Calculations on ScGe₂SbTe₅ in P3m1, no. 156 (+1% (101̄0) biaxial strain) with PBE0 (remark: doubtful: the k-points may have missed a band edge, or a crossing of bands) yield a calculated E_gap of 1.3 eV.
With TPSS, we obtain for a sheet of HfSnSe2S2 (-1.6% uniaxial strain in its plane, at right angles to a shortest lattice vector) a calculated E_gap of 0.0 eV.
With WC+SOC, we obtain for a two-dimensional (2D) nanosheet of SnTiSSe₃ (+1% uniaxial strain along the shortest lattice vector) a calculated E_gap of 0.0 eV.
Calculations on ordered Zr₀.₅Ti₀.₅Si in Pmm2, no. 25 with r2SCAN+rVV10 yield a calculated E_gap of 0.0 eV.